Simulation summary

Calculations on BaPTe3 (P21/c) (temperature: 300) with DFT (r2SCAN) yield a largest principal value of the r2SCAN BTE lattice thermal conductivity tensor at room temperature of 0.74 W m-1 K-1, a κL (avg., isotopically pure, 300 K, r2SCAN-BTE) of 0.57 W m-1 K-1, a fractional four-phonon contribution to the inverse lifetime of heat-carrying phonons at room temperature from Boltzmann transport theory at the r2SCAN level of 9.0 %, a MFP below which phonons contribute 50% of κ_lat at room temperature (r²SCAN, BTE) of 20.2 nm, a lattice thermal conductivity κa at room temperature from r2SCAN BTE calculations of 0.64 W m-1 K-1 and a lattice thermal cond. κ_latt ∥ b (T = 300 K, r2SCAN, Boltzmann eq.) of 0.47 W m-1 K-1.